{"compound": "Y5Si4 (yttrium silicide)", "space_group": "P2_1/c", "system": "(010) face, terminated by half a plane of Y over 2 Si, Si, Si, Y, 3 Y, 3 Y, Y, Si, Si, 2 Si and 2 Y", "method": "r2SCAN", "vertical relaxation of surface yttrium (negative towards the centre of the slab) [Å]": 0.05}
{"compound": "La2MgVO6", "space_group": "R-3", "system": "(0001) surface, ending in LaO3 over V, from the bulk band edges", "method": "HSE06", "conduction band minimum below the vacuum level [eV]": 1.91}